{"compound": "HfO₂(1̄11) (monoclinic, fluorinated, F coverage 18.3 nm⁻²)", "system": "surface O atom (bonded to 3 Hf; 3.2 Å below the adsorbate-free surface's top heavy atom) beside intact adsorbed SiH(NMe2)3, 0.76 nm⁻² coverage", "method": "r2SCAN on r2SCAN+rVV10 geometries", "remark": "the surface is metastable, as it has a lower form; a bond of the surface opens", "Bader charge of O (ground state) [e]": -1.27, "Bader charge of O (with the core hole, counting its charge) [e]": -0.77}
{"compound": "bare (010) face of beta-Ga₂O₃", "system": "surface O atom (bonded to 2 Ga, and to Hf of the adsorbate; 0.1 Å below the adsorbate-free surface's top heavy atom) beside intact adsorbed HfCl4, 0.73 nm⁻² coverage", "method": "r2SCAN on r2SCAN+rVV10 geometries", "remark": "the surface is metastable, as it has a lower form; at best metastable, as a reacted form is lower; a bond of the surface opens", "Bader charge of O (ground state) [e]": -1.29, "Bader charge of O (with the core hole, counting its charge) [e]": -0.79}
{"compound": "hydroxylated alpha-phase Al₂O₃ (0001) with 15.3 × 10¹⁴ bridging OH groups per cm²", "system": "O atom (in CH3AlClO3; bonded to C and O; accepting an H bond from O) of the adsorbed product of the step O-AlMeCl* + O3 → O-AlCl(OOOMe)* (earlier: AlMe2Cl monomer binds at O-H and loses Me as CH4), 0.73 nm⁻² coverage", "method": "r2SCAN on r2SCAN+rVV10 geometries", "remark": "the product may have lower forms; less sure, as electrons probably drifted into a level that the hole pulls down", "Bader charge of O (with the core hole, counting its charge) [e]": -0.37, "adsorbate's gain of Bader electrons with the core hole (which overstates the charge transfer)": 0.16}
{"compound": "hexagonal lanthanum oxide", "space_group": "P3̄m1, #164", "system": "Y_La-Oᵢ complex, charge state -2, at the O site coordinated by 4 La at 2.37–2.45 Å", "method": "DFT-r2SCAN", "Bader charge of O (one atom 1.1 Å from the defect's centre) [e]": -1.33, "Bader charge of La (one atom 1.6 Å from the defect's centre) [e]": 2.07, "Bader charge of O (one atom 1.9 Å from the defect's centre) [e]": -1.38, "Bader charge of La (one atom 2.6 Å from the defect's centre) [e]": 2.09, "Bader charge of La (one atom 2.7 Å from the defect's centre) [e]": 2.05, "Bader charge of O (one atom 3.1 Å from the defect's centre) [e]": -1.39}
{"compound": "α-cristobalite SiO₂(101) surface with 4.9 single silanol groups per nm²", "system": "surface O atom (bonded to Si, and to In of the adsorbate; 0.4 Å below the adsorbate-free surface's top heavy atom) beside the adsorbed product of the step O-InCl2* + Sb(SiMe3)3 → O-InCl(Sb(SiMe3)2)* + SiMe3Cl (earlier: InCl3 monomer binds at O-H and loses Cl as HCl), 0.61 nm⁻² coverage", "method": "r2SCAN on r2SCAN+rVV10 geometries", "remark": "the product may have lower forms", "Bader charge of O (ground state) [e]": -1.48}
{"compound": "monoclinic ZrO2", "space_group": "P21/c", "system": "Hf on Zr's site next to interstitial H, charge -1", "method": "DFT-r2SCAN", "Bader charge of O (mean over 2 atoms 4.1 Å from the defect's centre) [e]": -1.30, "Bader charge of Zr (one atom 4.3 Å from the defect's centre) [e]": 2.65}